DFT results

We ran r²SCAN shifted to the HSE06 gap on CuGeIrS₄ in Imma and found that its refractive index at 589 nm (along a) is 3.63, its refractive index at 589 nm (along b) is 3.91 and its refractive index at 589 nm (along c) is 3.71.
When K₃Er(SO₄)₃ in Pc is calculated with DFT-r2SCAN, the mean Bader charge (K) is 0.90 e, the mean Bader charge (Er) is 2.33 e, the mean Bader charge (S) is 4.08 e and the mean Bader charge (O) is -1.44 e.